Computed values

Task: estimate the PET-MAD-S 1.6 (machine-learned potential) result for YBi3O4Se2 (space group Amm2) (-1% biaxial strain in the (001) plane).
Answer: energy relative to the unstrained cell 2.486 meV/atom and mean in-plane stress, positive in tension -2.203 GPa